Computed values

We ran HISS on the Zr_{Hf}-La_{Hf} associate in monoclinic hafnia (net magnetization 2 μB (q = +1), 1 μB (q = 0)) (remark: such values missed their lab check) and found that its vertical optical emission energy, conduction band to defect, charge +1 before capture is 4.40 eV.

When the point defect F_{O} in HfZrO4 (HZO) in Pc, No. 7 (O site, CN = 1 Hf + 2 Zr, ⟨d⟩ = 2.11 Å, M = 0 μB (q = +1) and 1 μB (q = 0), metastable geometry for q = +1) is calculated with DFT-r2SCAN (remark: the host also self-traps holes; such energies were too low in their lab check), the vertical emission energy for radiative hole capture at charge state 0 is 3.65 eV.